Calculations on PtGe2O5 in Pnma with HSE06 yield a net magnetic moment μ of 0.00 μB per atom.
Calculations on Hg2Ni3O8 in C2/m with r2SCAN+U yield a net magnetic moment μ of 0.00 μB per atom.
Calculations on AcP (actinium phosphide) in Fm-3m with r2SCAN+rVV10 yield a net magnetic moment μ of 0.00 μB per atom.
With r2SCAN+U, we obtain for NiMn2O4 (nickel manganite) in P4122 a net magnetic moment μ of 0.86 μB per atom. Experiment gives NiMn2O4 (spinel, Fd-3m) a saturation moment per atom of 0.25 μB.
Calculations on Ba4PbBi5 in C2/m with r2SCAN+rVV10 yield a net magnetic moment μ of 0.00 μB per atom.
Calculations on Sn4SbPTe4 in C2/m with r²SCAN yield a net magnetic moment μ of 0.00 μB per atom.
With r²SCAN, we obtain for Ba2SrOs3Ir3B6 in F222 a net magnetic moment μ of 0.00 μB per atom.
Calculations on Ba2WO5 in Cmc21 with r²SCAN yield a net magnetic moment μ of 0.00 μB per atom.
Calculations on Nb2NiSe6 in C2/m with r2SCAN+rVV10 yield a net magnetic moment μ of 0.00 μB per atom.
With r2SCAN+rVV10, we obtain for SbS2 in P21/c a net magnetic moment μ of 0.00 μB per atom.
Calculations on Ag8Zn3Si2 in I-43m with r²SCAN yield a net magnetic moment μ of 0.00 μB per atom.
With r²SCAN, we obtain for Hf2Nb5Co in P4/mmm a net magnetic moment μ of 0.07 μB per atom.